First-principles data

compound & symmetry & theory & result \\
\hline
ordered Ga$_{0.5}$Al$_{1.5}$NAs & #156 & DFT-LDA & DOS near E$_{F}$ (about ±0.2 eV) 0.133 states/eV per atom \\
1T-PdS2 & P-3m1 & HSE06+D3(BJ) & DOS near E$_{F}$ (about ±0.2 eV) 0.196 states/eV per atom; Fermi-surface average of v$_{F}$ 4.572 10⁵ m/s \\